DFT results

monoclinic B₃SeS₂ [C2/m] | DFT-HSE06 | volume 16.9 Å³/atom
monoclinic KLiMnAs₂O₆ [P2₁] | r2SCANh | formation energy -1.77 eV/atom
tetragonal Sr₄Cu₂MgTe₂Se₂F₄ [P-4m2] | derived from a search for surface states (r2SCAN) (remark: may differ on a face or cut of like energy) | share of the crystal's semilocal gap that the face keeps 95 %
triclinic Sc₆V₂₄C₂₅ [P1] | DFT-r2SCAN | magnetic moment 0.00 μB/atom
Al2VO4 [P4122], (110) surface | r2SCAN+U | ionization potential 3.82 eV
monoclinic YBi₂₂MoAs₈Te₂₄ [Cm] | r2SCAN+rVV10 | density 7.55 g/cm³ | energy above competing phases 108 meV/atom | cohesive energy 2.87 eV/atom
monoclinic Nb₇Ir₂₂Zn₇ [C2/m], (001) surface | PET-MAD, on structures that it relaxed and DFT didn't (remark: on (001), nearest to Zn) | barrier to splitting gaseous H2 by a learned potential, which relaxed the structures 0.86 eV | transition-state energy for splitting H2 by a learned potential, which relaxed the structures 0.86 eV
monoclinic PdRuSi₂Te₂ [P2₁/c] | r2SCAN+rVV10 | calculated band gap 0.00 eV
monoclinic W₃SeS₅ [Cm] | HSE06+D3 | volume 17.1 Å³/atom
hexagonal LuNb₃O₆ [P-62m], He in an interstitial position | DFT-r2SCAN | change of the cell's net moment with one He atom added 0.00 μB
triclinic (H₃O)PbFe₅(HSO₄)₆(SO₄)₆ [P1] | r2SCAN+U+rVV10 | shear modulus 19 GPa | Young's modulus 45 GPa
Be2SnSiN4 [Pc] | DFT-r2SCAN | shear modulus 131 GPa | Young's modulus 323 GPa
trigonal Li₅Ta₂₄Se₄₉ [P3m1], scheme: MBD-FI, parts: layers | HSE06+TS (on r2SCAN+rVV10's structures, with its gain from restacking) (remark: unreliable with an alkali metal) | exfoliation energy in HSE06+TS 20.9 meV/Å²
Lu2TaAlC2 [P63/mmc] | DFT-r2SCAN | density 10.05 g/cm³ | energy above competing phases 60 meV/atom | cohesive energy 6.52 eV/atom | states at Fermi level 0.36 per eV per atom
SiSe2 [Pna21] | DFT-r2SCAN | magnetic moment 0.00 μB/atom
monoclinic RbCa₃FeTa₃O₁₃ [P2₁] | DFT-r2SCAN | formation energy -2.96 eV/atom
tetragonal CuBe₂AlTe₄ [I-42m], H in an interstitial position | the study of a defect (r2SCAN, against HSE06's band edges) | defect's formation energy in mid-gap, under the growth that favours it 1.50 eV
Cu2Mg2PH4Cl7 [Pc] | DFT-r2SCAN | calculated band gap 2.66 eV
monoclinic Sr₁₁Ta₃O₁₈ [C2/c] | r2SCANh | largest atomic moment 0.29 μB | magnetisation 0.00 T | lead of parallel spins over the best other order -3 meV per magnetic atom
triclinic Cs₆Pb₅InBr₁₈ [P-1], (100) surface | r2SCAN+rVV10 (remark: perhaps lowered by a distortion) | surface energy 0.26 J/m2
Cs6Ta5NbBrF35 [P1] | derived from HSE06, and from the study of self-trapping (r2SCAN+rVV10, with the carrier's self-interaction removed) | calculated band gap less the depth of the self-trapped hole's level 1.36 eV
monoclinic Ba₄MgAu₅ [P2₁/m] | DFT-r2SCAN | formation energy -0.73 eV/atom
BiVO4 [P213] | DFT-r2SCAN | density 6.26 g/cm³ | cohesive energy 5.16 eV/atom [experimental value: BiVO4 (pucherite, Pbcn): density = 6.69 g/cm³]
triclinic FeNi₇N [P1] | DFT-r2SCAN (remark: the magnetic order is undecided) | largest atomic moment 3.20 μB | magnetisation 0.00 T | size of the spin polarisation at Fermi level 0.00 % | lead of parallel spins over the best other order -1 meV per magnetic atom